Calculated properties

N12 gives NbO in Pm-3m (+1% uniaxial strain along [111]) (remark: without LO-TO splitting) a top optical phonon of 546 cm-1.
PET-MAD-S 1.6 (machine-learned potential) predicts that HfTiP in P-62m (remark: without LO-TO splitting) has a top optical phonon of 409 cm-1.
PET-OMAD-S (machine-learned potential) predicts that Sn2HgMgP4 in I-4 (remark: without LO-TO splitting) has a top optical phonon of 366 cm-1.
GGA-PBEsol predicts that Y6Ge3Se2S in C2/m (-0.75% biaxial strain in the (001) plane) (remark: without LO-TO splitting) has a top optical phonon of 230 cm-1.